First-principles data

rhombohedral GeTe (temperature: 900, bands: hse06, carriers: electrons, doping: 19) was studied in AMSET without the carriers' screening of phonons (r²SCAN's bands fitted to HSE06's, with spin-orbit coupling), where its intrinsic electron–polar-phonon scattering rate at 900 K equals 49.3 per ps and its AMSET-predicted Seebeck coefficient α at 900 K for 10¹⁹ cm⁻³ electron doping equals -369 μV K⁻¹.
MgZnAsI [P-3m1] (temperature: 900, carriers: electrons, doping: 19) was studied in DFT-r2SCAN, where its intrinsic electron–polar-phonon scattering rate at 900 K equals 267.3 per ps, its electron deformation potential equals 3.1 eV, its optical dielectric constant (AMSET input) equals 7.1, its relative permittivity ε_r (static, AMSET input) equals 14.8, its effective energy of the polar optical phonons equals 30 meV and its longitudinal elastic modulus (AMSET input) equals 41 GPa.
Within AMSET without the carriers' screening of phonons (r²SCAN's bands fitted to HSE06's, with spin-orbit coupling), Zn2BiSb3 [P41] (temperature: 900, bands: hse06, carriers: electrons, doping: 19) is found to have an intrinsic electron–polar-phonon scattering rate at 900 K of 22.0 per ps and an AMSET-predicted Seebeck coefficient α at 900 K for 10¹⁹ cm⁻³ electron doping of -488 μV K⁻¹.
MgGeSb2 [I-42d] (temperature: 900, bands: hse06, carriers: electrons, doping: 19) was studied in AMSET without the carriers' screening of phonons (r²SCAN's bands fitted to HSE06's, with spin-orbit coupling), where its intrinsic electron–polar-phonon scattering rate at 900 K equals 31.4 per ps and its AMSET-predicted Seebeck coefficient α at 900 K for 10¹⁹ cm⁻³ electron doping equals -447 μV K⁻¹.
Within AMSET without the carriers' screening of phonons (r²SCAN's bands fitted to HSE06's, with spin-orbit coupling), Ag2PdO3 [R3c] (temperature: 900, bands: hse06, carriers: electrons, doping: 19) is found to have an intrinsic electron–polar-phonon scattering rate at 900 K of 75.0 per ps and an AMSET-predicted Seebeck coefficient α at 900 K for 10¹⁹ cm⁻³ electron doping of -546 μV K⁻¹.
Within AMSET without the carriers' screening of phonons (r²SCAN's bands fitted to HSE06's, with spin-orbit coupling), HgAsP [Pna21] (temperature: 900, bands: hse06, carriers: electrons, doping: 19) is found to have an intrinsic electron–polar-phonon scattering rate at 900 K of 81.6 per ps and an AMSET-predicted Seebeck coefficient α at 900 K for 10¹⁹ cm⁻³ electron doping of -319 μV K⁻¹.